DFT results

Calculations on Li2SrSnS4 [I-42m] (uniaxial strain ∥ [100]: +2.4%, transverse dimensions constant) with PBE+D3(BJ) yield a reciprocal of the direction-averaged inverse hole effective mass of 0.766 m_0, an E(ε) − E(0) of 3.079 meV/atom and a σ (uniaxial, tension positive) of 1.940 GPa.
Calculations on lanthanum scandate [P3m1] (at p = 4 GPa) with r²SCAN (remark: doubtful) yield a reciprocal of the direction-averaged inverse hole effective mass of 2.081 m_0.
Calculations on SnSi5C6 [P3m1] (-1.2% (0001) biaxial strain) with PBE yield a reciprocal of the direction-averaged inverse hole effective mass of 0.611 m_0, an E(ε) − E(0) of 5.458 meV/atom and a half-trace of the in-plane stress tensor (compression negative) of -6.383 GPa.
With LDA, we obtain for Na3OCl [Pm-3m] a reciprocal of the direction-averaged inverse hole effective mass of 1.599 m_0.
With TPSS, we obtain for KNiPS4 [P42/mnm] (+3% (001) biaxial strain) (remark: doubtful) a reciprocal of the direction-averaged inverse hole effective mass of 4.793 m_0.
Calculations on a two-dimensional structure of cadmium bromide with r²SCAN (remark: doubtful) yield a reciprocal of the direction-averaged inverse hole effective mass of 0.987 m_0.
With PBE, we obtain for Ba2PbSnO6 [C2/m] (remark: doubtful) a reciprocal of the direction-averaged inverse hole effective mass of 1.750 m_0.
Calculations on WMo3S8 [P-6m2] with GLLB-SC yield a reciprocal of the direction-averaged inverse hole effective mass of 0.729 m_0.
With RPBE, we obtain for Li6CdCl8 [Fm-3m] (remark: doubtful) a reciprocal of the direction-averaged inverse hole effective mass of 1.832 m_0.
Calculations on SbSI [Pnma] (+1.5% shear strain between [010] and [100]) with PBE+D3(BJ) yield a reciprocal of the direction-averaged inverse hole effective mass of 0.528 m_0, an E(ε) − E(0) of 0.218 meV/atom and a shear component of the stress tensor of 0.165 GPa.
With LAK, we obtain for Au2GeO2 [C2/c] a reciprocal of the direction-averaged inverse hole effective mass of 0.455 m_0.
Calculations on Hf3Si3N8 [P-6] with r²SCAN yield a reciprocal of the direction-averaged inverse hole effective mass of 2.233 m_0.
With PBE, we obtain for YInGa2O6 [Cm] (-1.2% strain applied along the [100] axis) (remark: doubtful) a reciprocal of the direction-averaged inverse hole effective mass of 2.829 m_0.
With rVV10, we obtain for MgGe2ZrO5 [P3m1] (-0.75% (0001) biaxial strain) a reciprocal of the direction-averaged inverse hole effective mass of 4.617 m_0, an E(ε) − E(0) of 1.324 meV/atom and a half-trace of the in-plane stress tensor (compression negative) of -1.880 GPa.
With PBE+D3(BJ), we obtain for antimony sulfide [R-3m] (ε_biax = +1% in the (0001) plane, all other strains zero) (remark: doubtful: the gap is so narrow that the bands may be inverted) a reciprocal of the direction-averaged inverse hole effective mass of 0.329 m_0.
With PBEsol+D3(BJ), we obtain for InHF2 [P4/mmm] a reciprocal of the direction-averaged inverse hole effective mass of 0.565 m_0.
Calculations on elpasolite Cs2KInF6 [Fm-3m] (applied [110]–[001] shear of +1.5%) with PBE (remark: doubtful) yield a reciprocal of the direction-averaged inverse hole effective mass of 6.934 m_0.
Calculations on SrO2 [I4/mmm] (on the lattice of BaO2) with PBEsol (remark: doubtful) yield a reciprocal of the direction-averaged inverse hole effective mass of 2.278 m_0.
With PBE, we obtain for Sc4InB2N7 [Cm] a reciprocal of the direction-averaged inverse hole effective mass of 0.615 m_0.
Calculations on 3R-molybdenum diselenide [R3m] (+0.75% (0001) biaxial strain) with rev-vdW-DF2 yield a reciprocal of the direction-averaged inverse hole effective mass of 0.899 m_0, an E(ε) − E(0) of 1.465 meV/atom and a half-trace of the in-plane stress tensor (compression negative) of 1.474 GPa. Experiment gives MoSe2 (phase not stated) a hole mass of 0.67 m_e (monolayer, spin-resolved, lighter of two spin-split valence bands).
Calculations on B2Nb2SO7 [Cm] with PBE yield a reciprocal of the direction-averaged inverse hole effective mass of 1.300 m_0.
With LDA, we obtain for Na2Ca3Te4 [P-43m] (remark: doubtful) a reciprocal of the direction-averaged inverse hole effective mass of 8.116 m_0.
Calculations on Sc5Al3N8 [R-3m] (at p = 12 GPa) with r2SCAN+rVV10 yield a reciprocal of the direction-averaged inverse hole effective mass of 0.441 m_0.
Calculations on AlB5N6 [Amm2] with GFN1-xTB (tight binding) (remark: doubtful: it relaxed to a cell whose proportions differ from the given one's by over 8%) yield a reciprocal of the direction-averaged inverse hole effective mass of 1.802 m_0.
Calculations on bismuth scandate [I4/mcm] with PBE yield a reciprocal of the direction-averaged inverse hole effective mass of 0.913 m_0.
With rVV10, we obtain for HZO [Pc] (remark: doubtful) a reciprocal of the direction-averaged inverse hole effective mass of 2.625 m_0.
With PBEsol, we obtain for KLiNb2O6 [R32] a reciprocal of the direction-averaged inverse hole effective mass of 2.009 m_0.
With PBE+D3(BJ), we obtain for GaAlO3 [Cm] (+1% (001) biaxial strain) a reciprocal of the direction-averaged inverse hole effective mass of 4.596 m_0.
With r²SCAN, we obtain for iron arsenic sulfide [P21/c] (-1.5% (001) biaxial strain) (remark: doubtful) a reciprocal of the direction-averaged inverse hole effective mass of 1.506 m_0.
Calculations on silica [C2/c] (+1.6% (010) biaxial strain) with AM05 (remark: doubtful) yield a reciprocal of the direction-averaged inverse hole effective mass of 1.832 m_0.
With r²SCAN, we obtain for Mg2CdZn5O8 [Cm] (-0.5% (001) biaxial strain) a reciprocal of the direction-averaged inverse hole effective mass of 0.887 m_0, an E(ε) − E(0) of 0.343 meV/atom and a half-trace of the in-plane stress tensor (compression negative) of -0.831 GPa.
Calculations on a two-dimensional structure of germanium selenide (uniaxial strain of -1.6% in the sheet plane, transverse to the shortest primitive vector) with PBEsol yield a reciprocal of the direction-averaged inverse hole effective mass of 0.273 m_0.